First-principles data

[DFT (r2SCAN)] rhombohedral SrNi₃ (space group No. 166): mean field temperature = 146 K, Curie Weiss temperature = 143 K
[DFT (r2SCAN)] monoclinic SnVTe₄ (space group No. 12): mean field temperature = 267 K, Curie Weiss temperature = -127 K, magnon bandwidth = 97 meV, fastest magnon speed = 76 km/s
[DFT (r2SCAN)] FrCoO2 (space group Cmcm): mean field temperature = 372 K, Curie Weiss temperature = -366 K, magnon bandwidth = 104 meV, fastest magnon speed = 43 km/s, slowest magnon speed = 1.6 km/s
[DFT (r2SCAN)] monoclinic La₂Co₂In₂C (space group No. 12) (remark: The state that began with all its spins parallel has lost its moments, and lies 5.2 meV per spin above this order in r2SCAN, which is far less than parallel spins do in the model. So its spins don't follow the model, and none of these values can be relied on): mean field temperature = 204 K, Curie Weiss temperature = -149 K
[DFT (r2SCAN)] orthorhombic LaNi₄Cu (space group No. 65): mean field temperature = 60 K, Curie Weiss temperature = 60 K
[DFT (r2SCAN)] RbCr3S3 (space group P63/m): mean field temperature = 780 K, magnon bandwidth = 196 meV, slowest magnon speed = 6.8 km/s
[DFT (r2SCAN)] InTi2F8 (space group Immm): mean field temperature = 172 K
[r²SCAN+U] Mn6O7F5 (space group P1): mean field temperature = 177 K